Simulation summary

We ran r²SCAN+rVV10//rev-vdW-DF2 on the cyclic adsorbate cyclo[CH(O)CHCHCHCH] on a Cu(111) slab (remark: the same calculation in rev-vdW-DF2 missed its lab check) and found that its formation energy (against H2O(g), CH4(g) and H2(g)) is 6.85 eV.
When oxygen interstitial (O_i) in a-InGaZnO4 quenched at a rate of 3 K/ps (site hosting a peroxo group at defect charge 0, one O neighboring Zn at 2.05 Å and In at 2.24 and 2.26 Å, its partner In at 2.13 and 2.17 Å, Fermi level at the bottom of the conduction band, with respect to 1/2 O2) is calculated with DD-PBE0 (remark: a learned potential made the glass; not checked against measurements, and a related check on crystals missed; a single hole may be bound too weakly; one site in one model; includes a lasting rearrangement of the glass), the formation energy (charge -1) is 0.19 eV.
We ran RPBE//rev-vdW-DF2 on SiH2Br on Si-terminated h-MoSi2(10-11) (remark: the same calculation in rev-vdW-DF2 missed its lab check; some starts fell apart, so it may be short-lived) and found that its formation energy (against SiH4(g), HBr(g) and H2(g)) is -0.72 eV.
When an O vacancy near the interface of amorphous HfO2 on amorphous InGa3Zn2O8 (5.0 Å into the amorphous InGa3Zn2O8 from interface 2, at a site bonded to 2 Ga + 1 In, Fermi level at the VBM of amorphous InGa3Zn2O8, against O2 molecules) is calculated with DFT-HSE06 (remark: one site in one model; a nearby site is lower; a lower state of another sort isn't counted; includes a wider rearrangement of the stack; not converged with the cell's size; a lower structure may be missing; not checked against measurements), the formation energy (charge +2) is -2.43 eV.
We ran optB88-vdW//rev-vdW-DF2 on RuCp adsorbed on Ru(0001) precovered with 3.9 CN per nm² (simulation cell of 1.02 nm² in the surface plane) (remark: the same calculation in rev-vdW-DF2 missed its lab check on clean surfaces) and found that its formation energy (against Ru(s), CH4(g) and H2(g)) is 4.51 eV and its change in adsorption energy from the clean surface (positive if weaker) is -0.38 eV.
When RhO(chd) adsorbed on Rh(211) (chd: 1,3-cyclohexadiene) is calculated with RPBE//rev-vdW-DF2 (remark: the same calculation in rev-vdW-DF2 missed its lab check), the formation energy (against Rh(s), CH4(g), H2O(g) and H2(g)) is 7.06 eV.
We ran HISS on an O vacancy in amorphous Ga2O3 (mean over sites, Fermi level at the conduction band minimum, against ½O2) (remark: a learned potential made the glass; not checked against measurements) and found that its formation energy (charge +2) is 6.17 eV and its formation energy (charge 0) is 4.30 eV.
When an O vacancy near the interface of amorphous Al2O3 on amorphous In3GaZn2O8 (6.8 Å into the amorphous In3GaZn2O8 from interface 1, at a site bonded to 1 Ga + 1 In + 2 Zn, Fermi level at the VBM of amorphous In3GaZn2O8, against O2 molecules) is calculated with DFT-r2SCAN (remark: one site in one model; includes a wider rearrangement of the stack; not converged with the cell's size; an unsure charge correction; a lower structure may be missing; not checked against measurements), the formation energy (charge +2) is 0.53 eV.